Simulation summary

one bromine atom introduced into the amorphous Ta2N structure, in one cell, at the highest saddle of the easiest endless path, with nearby atoms Ta 2.53, Ta 2.59, Ta 2.61, Ta 2.64, Ta 2.72, Ta 2.78, Ta 2.84 Å away, without zero-point energy / r2SCAN meta-GGA (remark: not checked against measurements; a cell of the glass isn't fully settled; the settled glass's own saddles weren't calculated, which makes the barrier unsure; a most stable site has a host atom moved to another place, and a lower one may have been missed; for H in metallic glasses such barriers are mostly above the measured ones; a learned potential made the glass) / activation energy of diffusion 3.66 eV
B4 zinc(II) oxide, B_i defect, q = +3 / HSE06 hybrid DFT (remark: rough, as an atom is too loosely held to be harmonic) / on-site force constant of B (softest direction) 17.0 eV/Å² / on-site force constant of B (intermediate direction) 43.1 eV/Å² / on-site force constant of B (stiffest direction) 50.2 eV/Å²
wurtzite gallium(III) nitride (No. 186), (N_i + Ge_Ga) complex, charge +1, spin 1/2, about C1 symmetry, nucleus: Ga with 4 N at 1.90 to 1.93 Å, 1.9 Å from the atom with the most spin / r²SCAN on HSE06 geometries / quadrupole coupling eQVzz/h of ⁶⁹Ga 23.3 MHz / net spin on the atom (in its Voronoi cell) 0.009 electrons
reaction Ru(cyclo[CH2CHCHCHCHCH])* → Ru* + cyclo[CH2CHCHCHCHCH]* on Ru(0001) precovered with 3.9 CO per nm², simulation cell of 1.02 nm² in the surface plane / harmonic transition-state theory on optB88-vdW//rev-vdW-DF2 (remark: the same calculation in rev-vdW-DF2 missed its lab check on clean surfaces' barriers; DFT didn't follow the whole path) / log10 of the forward rate constant in s⁻¹ (200 °C) 2.7 / log10 of the forward rate constant in s⁻¹ (300 °C) 4.2 / log10 of the forward rate constant in s⁻¹ (400 °C) 5.3 / log10 of the backward rate constant in s⁻¹ (300 °C, per site at unit coverages) 1.7
a single Al adatom on Zn(0001) / r²SCAN+rVV10 (remark: this method missed its lab check on barriers) / hopping diffusion barrier in the easiest direction 0.035 eV
thermal ALD of W on W(110) using WCl6 and CH3CH2OH, doses: 10 Pa for 2 s then 100 Pa for 10 s, with 5 s purges / a mean-field microkinetic model on rev-vdW-DF2 (worse than guessing on published processes) (remark: this model missed its lab check; no growth of W, with solid WCl3 favoured; that may be false, as this functional puts deposition too far uphill) / net W growth per cycle (200 °C) 0.00 atoms/nm²
tetragonal ruthenium oxide (No. 136), rutile-type, tension parallel to [001] (other stress components fully relaxed) / RPBE (remark: the same calculation in r2SCAN missed its lab check; in r2SCAN an instability sets in before the peak) / ideal tensile strength (first peak of the true stress) 45.8 GPa
cubic TiRu (No. 221), Re diffusing by the vacancy mechanism, substitutional on the Ru site, paired with V_Ru / r2SCAN meta-GGA (remark: this method missed its lab check) / activation energy of diffusion at a fixed vacancy concentration 4.82 eV